## near-interface Si dangling bond (back bonds: 2 Si, 1 O) in a ZrO2/SiO2/Si(001) stack, 0.5 Å above the lower Si(001)/SiO2 interface, in the Si, interface 4
HSE results
remark: one site in one model
integrated spin density in charge state 0: 1 μ_B
nearest-neighbour distance of the Si atom (Si–O), q = 0: 1.64 Å
IAO charge of the Si atom, charge state 0: 0.53 e
largest atomic Hirshfeld spin population, on Si, charge state 0: 0.59 μ_B

## isolated Bi adatom on an unsupported 1T-SnSe2 monolayer
HSE results
remark: such sites, shapes and spins missed their lab check
μ_spin, net, at charge +2: 1 μ_B
nearest-neighbour Bi–Se distance in charge state +2: 2.67 Å
vertical height of Bi above the outermost atomic layer of the monolayer, charge state +2: 1.68 Å
Bader charge of the Bi atom in charge state +2: 1.08 e
μ_spin, net, at charge +1: 0.0 μ_B
nearest-neighbour Bi–Se distance in charge state +1: 2.81 Å

## interstitial O near the interface of SiO2 on Si3N4, 2.4 Å into the amorphous Si3N4 from interface 1, bonded to 2 Si at charge 0, bonded to 2 Si at charge -2
HSE results
remark: one site in one model
integrated spin density in charge state 0: 0.00 μ_B
nearest-neighbour distance of the O atom (O–Si), q = 0: 1.622 Å
IAO charge of the O atom, charge state 0: -0.91 e

## single W atom on suspended single-layer InSe with one V_Se in the top face, TS for passing through the sheet
r2SCAN+rVV10 results
remark: the highest hop lies on one face, not in the crossing
total magnetic moment: 2 μ_B
r_min(W–In): 2.71 Å

## C vacancy with 4 N in place of 4 Si beside it near the interface of SiO2 on the polar faces of 4H-SiC, in the 4H-SiC, 3.8 Å away from interface 1 with SiO2, Si face (0001)
HSE results
remark: one site in one model
integrated spin density in charge state -1: 1 μ_B
largest atomic Hirshfeld spin population, on C, charge state -1: 0.52 μ_B

## near-interfacial nitrogen vacancy in the Al2O3/GaN(0001) system, depth 6.1 Å in GaN, interface 2 = N-polar (000-1) GaN meeting Al2O3, 4 Ga nearest neighbours
HSE results
remark: one site in one model
integrated spin density in charge state -1: 0.00 μ_B
nearest Ga–Ga spacing across the vacancy for q = -1: 2.64 Å

## dangling bond on a Ge atom back-bonded to three O atoms near the interface between nitrided GeO2 and Ge(001), within non-crystalline GeO2, 5.1 Å from interface no. 1
HSE results
remark: one site in one model
integrated spin density in charge state -1: 0.00 μ_B
nearest-neighbour distance of the Ge atom (Ge–O), q = -1: 1.859 Å
IAO charge of the Ge atom, charge state -1: 0.80 e

## O vacancy near the interface of m-HfO2(001) on a-SiO2, site bonded to 3 Hf atoms, 5.9 Å on the monoclinic HfO2 side of interface 1
HSE results
remark: one site in one model
integrated spin density in charge state 0: 0.00 μ_B
nearest Hf–Hf spacing across the vacancy for q = 0: 3.27 Å